| Formula | Space group | Case | Theory | Result |
|---|---|---|---|---|
| Pd$_{2}$Al$_{3}$ | P6$_{3}$/mmc, no. 194 | P = 6 GPa | PBEsol | computed band gap 0.00 eV |
| NbPt$_{2}$SSe$_{5}$ | P3m1, no. 156 | - | HSE06+D3(BJ) | computed band gap 0.00 eV |
| InSb$_{4}$Te$_{7}$ | P$\bar{3}$m1, no. 164 | - | r²SCAN+D3(BJ) | volume 32.0 Å³ per atom |
| LaPt2Al2 | P4/nmm | - | WC | computed band gap 0.00 eV |